First-principles data

Compound	Symmetry	Functional	Remark	Energy of formation [eV per atom]
BaSr$_{3}$Mg$_{2}$As$_{2}$P$_{2}$	Cm	mBEEF	-	-1.19
VSnS$_{3}$Se	P3m1	r2SCAN+D3(BJ)	-	-0.74
Cu2ZnSnSeSTe2	Cm	r2SCAN+D3(BJ)-ATM	-	-0.36
MnFePt$_{4}$Ni$_{4}$	P2/m	r²SCAN	not the ground state	-0.06
YAuCuSi$_{2}$	I$\bar{4}$m2	GGA-PBEsol	-	-0.67
NaTi$_{2}$BiO$_{6}$	R3	r²SCAN	-	-2.64
VRuCu$_{2}$	P4/mmm	RPA@r2SCAN	-	0.03
Cu$_{4}$SiGeS$_{4}$Te$_{2}$	Cm	r²SCAN	-	-0.36